At the r2SCAN+rVV10//rev-vdW-DF2 level, breakdown of Zn(C2H5)2* into Zn(C2H5)* and C2H5* on an Ru(0001) surface carrying a preadsorbed Zn layer of 15.7 atoms per nm² (slab cell with a surface area of 1.02 nm²) (remark: the same calculation in rev-vdW-DF2 missed its lab check on clean surfaces' barriers) shows an energy barrier for the surface reaction from the adsorbed initial state of 0.03 eV and a transition-state energy relative to the gas-phase reactant of -0.75 eV. According to optB88-vdW//rev-vdW-DF2, dissociation of adsorbed SiBr4 into SiBr3* and Br* on Si-terminated Mo5Si3(110) (remark: the same calculation in rev-vdW-DF2 missed its lab check) has an energy barrier for the surface reaction from the adsorbed initial state of 0.27 eV and a transition-state energy relative to the gas-phase reactant of -0.35 eV.